When Hf-site Be in ordered Hf₀.₅Zr₀.₅O₂ (space group Cmmm, no. 65) is calculated with r2SCAN meta-GGA (remark: this charge state isn't settled), the Bader charge on Be for defect charge state q = +2 is 1.76 e, the Bader charge on Be for defect charge state q = +1 is 1.77 e and the Bader charge on Be for defect charge state q = -2 is 1.77 e.
We ran r2SCAN+rVV10 on Sb-site Be in orthorhombic antimony triselenide (4c Wyckoff site, 6 Se neighbors, mean distance 2.95 Å) and found that its Bader charge on Be for defect charge state q = +1 is 1.63 e and its Bader charge on Be for defect charge state q = -1 is 1.63 e.